First-principles data

With PBEsol, we obtain for Br6CsPbSb in P312 a mean electronic relative permittivity of 3.686, a long-wavelength refractive index (mean over directions) of 1.920 and a birefringence (extraordinary less ordinary index) of -0.242.

Calculations on Ca2PdAu in Fm-3m with revTPSS yield a volume of 22 Å³/atom.